[r2SCAN+rVV10] WCl5 adsorbed on bare Ge(100), with buckled dimers (p(2×2)), coverage 0.78 per nm², intact (remark: the gap nearly closes, so it's sensitive to the cell and method): d_min(W_ads-Ge_surf) = 2.61 Å, d_min(Cl_ads-Ge_surf) = 2.38 Å, maximum change in W–Cl bond length upon adsorption = 0.338 Å